Calculated properties

Bi substituting for Al in vanadium aluminium carbide (P6$_{3}$/mmc) was studied in r²SCAN, where its magnetic moment on the Bi atom equals 0 Bohr magnetons, its relaxation volume ΔV$_{rel}$ equals 8.7 Å^3, its closest Bi-V contact equals 2.76 Å and its closest Bi-Al contact equals 3.01 Å.
the aqueous SiH$_{3}$-GeH$_{3}$ + NH$_{2}$O⁻ reaction (Si–Ge cleavage, SiGe cluster model) (3 further explicit waters, etchant at 1 mol/L, associative path) was studied in LC-ωPBE-D3(BJ)/SMD//B3LYP-D4 (remark: this method missed its lab check; no saddle was found, so a constrained structure stands in for it), where its Gibbs energy at 25 °C of the second transition state, where the silicon–germanium bond breaks, referenced to infinitely separated reactants equals 36.0 kJ/mol.
The reaction CH3* + H* → CH4(g) (recombinative desorption) at two top atoms that face each other across a trough (Al-CH3 and Sb-H) on otherwise clean AlSb(110) surface (1.61 nm² cell) was studied in ωB97M-V//r2SCAN+rVV10 (remark: not checked against measurements), where its net reaction energy to the desorbed, separated products equals -0.44 eV, its reaction energy, final state = products on the surface before desorption equals -0.68 eV and its desorption energy of the gas-phase product equals 0.24 eV.
Within rev-vdW-DF2, cyclo-CCCH$_{2}$CHCCHCH$_{2}$CH_ads at the Pt(111) surface (remark: this method missed its lab check) is found to have a ΔE$_{f}$ [CH$_{4}$(g)/H$_{2}$(g) reference] of 7.86 eV.
Within HSE06, N_O defect near the interface between amorphous Al$_{2}$O$_{3}$ and the amorphous In$_{3}$GaZn$_{2}$O$_{8}$ beneath it (0.1 Å into the amorphous In3GaZn2O8 from interface 1, at a site bonded to 1 Al + 1 Ga + 1 In) (remark: one site in one model; one charge is only metastable; the glass itself may hold the carrier; includes a wider rearrangement of the stack; not converged with the cell's size; its depth differs with its charge; this method missed its lab check) is found to have a (+2/+1) charge transition level above the VBM of amorphous In$_{3}$GaZn$_{2}$O$_{8}$ of 2.51 eV, a CTL (+2/+1) depth below the a-In$_{3}$GaZn$_{2}$O$_{8}$ CBM of -0.25 eV, a (+2/+1) charge transition level above the VBM of amorphous Al$_{2}$O$_{3}$ of 2.34 eV and a CTL (+2/+1) depth below the a-Al$_{2}$O$_{3}$ CBM of 3.10 eV.
Within r2SCAN+rVV10, the reaction O-H* + (O)2Zr(NEtMe)2* → (O)3Zr(NEtMe)* + HNEtMe (later ligand exchange; following O-H* + Zr(NEtMe)4 → O-Zr(NEtMe)3* + HNEtMe and then O-H* + O-Zr(NEtMe)3* → (O)2Zr(NEtMe)2* + HNEtMe; the grafted Zr is bonded to four O of the surface) on monoclinic ZrO$_{2}$(-111) bearing 4.5 bridging OH per nm² (hydroxylated) (1.33 nm² cell) (remark: the initial surface has a lower form) is found to have a calculated thin-slab E$_{g}$ including surface states prior to reaction of 3.37 eV.
Within ωB97M-V//ωB97X-D3(BJ), the gas-phase silylation Pt(MeCp)(CH3)3 + Si2Cl6 → Pt(SiCl3)(MeCp)(CH3)2 + SiCl3CH3 is found to have an Eckart tunnelling correction κ for the highest-energy TS at 100 °C of 1, an Eckart tunnelling correction κ for the highest-energy TS at 200 °C of 1, an Eckart tunnelling correction κ for the highest-energy TS at 300 °C of 1 and an Eckart tunnelling correction κ for the highest-energy TS at 400 °C of 1.
H$_{2}$O* + O* → 2 OH* on Mo(110) with 8.0 O·nm⁻² preadsorbed (1.12 nm² cell) was studied in RPBE//rev-vdW-DF2 (remark: not checked against measurements), where its ΔE of reaction with adsorbates at infinite separation equals -0.05 eV.
a bilayer of HfSSe (Se-Hf-S from the bottom) on HfS2 with its upper layer shifted 7/12 of the cell's long diagonal from AbC CbA stacking (sites lettered from the bottom, anions in capitals, strained to a common lattice, AbC AcB is at 1/3) was studied in r2SCAN+rVV10 (remark: not checked against measurements), where its relative energy ΔE (reference: AbC AcB stacking) equals 8.76 meV per unit cell, its vertical distance between the nearest atomic planes of adjacent layers equals 3.202 Å and its electrostatic potential jump from the vacuum below to the vacuum above equals -0.1 mV.
Within r2SCAN-D4//ωB97X-D3(BJ), the reactant complex of the gas-phase protolysis ZnCl$_{2}$ + (CH$_{3}$)$_{3}$CNH$_{2}$ → Zn((CH$_{3}$)$_{3}$CNH)Cl + HCl (singlet) (remark: not checked against measurements) is found to have a relative enthalpy ΔH at 298 K (isolated reactants taken as zero) of -114.5 kJ/mol.
An O atom (bonded to 1 In and 3 Zn; 3.48 Å from the defect) at interstitial H (charge +1; as a hydroxyl; nearest metals Zn at 2.6 Å, In at 2.6 Å, Ga at 2.6 Å, In at 2.7 Å and Zn at 2.8 Å) in InGaZnO$_{4}$ (amorphous) was studied in r²SCAN (remark: not checked against measurements; a learned potential made the glass; includes a lasting rearrangement of the glass; without the cell's charged background, about 0.2 eV higher per unit of positive charge; with the core hole its sign may differ), where its O 1s binding energy shift without final-state effects, relative to the O average in the defect-free film equals 0.33 eV and its O 1s BE shift (initial state only, same atom, defective minus pristine) equals 0.23 eV.
Within rev-vdW-DF2, the band of the bend of SiH bonded to three Si (4 modes per cell) beside the reacting site before the step PH3(g) → PH2* + H* (at two bonded surface atoms (bare Si and bare Si)) on Si(110) with adsorbed H covering the rest of the surface (1.3 nm² cell) (remark: not checked against measurements) is found to have an infrared intensity I$_{⊥}$ (per cell, field perpendicular to the surface plane) of 2.3 km/mol.
An O atom (bonded to 2 In, 1 Ga and 1 Zn at 1.97 to 2.20 Å) in amorphous phase of In-Ga-Zn-O with 4:1:1 cation stoichiometry (defect-free, quenched sample 5) was studied in LAK on r2SCAN geometries (remark: such values missed their lab check; a learned potential made the glass), where its ¹⁷O NMR quadrupolar coupling parameter C_Q equals 2.51 MHz.
near-interfacial V_O with a neighboring 2 O → 2 N substitution in the a-SiO$_{2}$/a-InGaZnO$_{4}$ stack (model 2) (3.2 Å into the amorphous InGaZnO4 from interface 1) was studied in HSE06 (remark: one site in one model; shallow levels aren't counted; involves a charge at which two N have bonded as N2 or its anion; the defect moves or rebonds away from this site; a nearby site is lower; a lower state of another sort isn't counted; includes a wider rearrangement of the stack), where its preferred charge state for a Fermi level at the valence band top of amorphous InGaZnO$_{4}$ equals 6 e.
Within PBE0-D3(BJ)/SMD//B3LYP-D4 with no outer waters, the aqueous conversion of [Ta(C6H6NO6)(OH)2(H2O)] (pentagonal bipyramidal, singlet, ligand bound by 1 amine N and 3 carboxyl O) to [Ta(C6H6NO6)(OH)2(H2O)2] (dodecahedral, singlet, ligand bound by 1 amine N and 3 carboxyl O) (balanced by liquid water; ligand, in any protonation state: nitrilotriacetate) (remark: not checked against measurements) is found to have a standard Gibbs energy change at 25 °C of 27.2 kJ/mol.
PF* → F* + P* on tetragonal MoSi$_{2}$(110) (Mo/Si-terminated) was studied in RPBE//rev-vdW-DF2 (remark: the saddle is mainly another motion than the bond's breaking), where its activation energy from the adsorbed reactant equals 0.18 eV.